DFT results

| Crystal | Symmetry | System | Theory | Result |
|---|---|---|---|---|
| ZnSiPSb | #24 | - | GGA-PBEsol | K0 70 GPa |
| Al2N | #166 | - | HSE06+D3(BJ) | theoretical E_gap 0.00 eV |
| Be4IrIn | #216 | - | GGA-PBEsol | ΔHf -0.25 eV per atom |
| TaTiW2 | #225 | - | r²SCAN | theoretical density 15.14 g cm⁻³; mean distance to the closest neighbouring atom 2.770 angstrom; lattice constant a 6.396 angstrom; ⟨dNN⟩ (Ti site, 8-fold coordination) 2.770 angstrom |
| MgZn5S4Se2 | #156 | under biaxial strain of +1% in the (0001) plane | DD-PBE0 | theoretical Eg (direct) 2.947 eV |
| RuPtZnAl | F-43m | - | vdW-DF | min. optical phonon freq. at Γ (imag. as negative) 149.2 cm^-1 |
| Na2AlI3 | #71 | - | OFR2 | V/N 33.3 Å³ per atom |
| SrRuIrAs2 | I-4m2 | on the lattice of BaRuIrAs2 | HSE | theoretical E_gap 0.00 eV |